{"compound": "amorphous SiO₂ surface with an OH density of 4.1 nm⁻²", "system": "reaction [C6H4N3]* + HfCp(NMe2)3 → NMe2* + [C6H4N3]Hf(C5H5)(NMe2)2 (HfCp(NMe2)3 = (cyclopentadienyl)tris(dimethylamido)hafnium) at a full inhibitor layer of benzotriazole (bound by benzotriazole + OH* → C6H4N3* + H2O; 2.1 per nm²), 1.45 nm² cell, gas at 10 Pa", "method": "transition-state theory on optB88-vdW//r2SCAN+rVV10", "remark": "not checked against measurements; an unconfirmed saddle; one patch of a glass that a learned potential made; the separated products may be too high; the slab has a lower form; with estimated vibrations", "log10 of the net rate per site in s⁻¹ at 150 °C, for this reaction in the absence of competing ones": -5.6, "log10 of the net rate per site in s⁻¹ at 250 °C, for this reaction in the absence of competing ones": -5.3, "log10 of the net rate per site in s⁻¹ at 350 °C, for this reaction in the absence of competing ones": -5.3}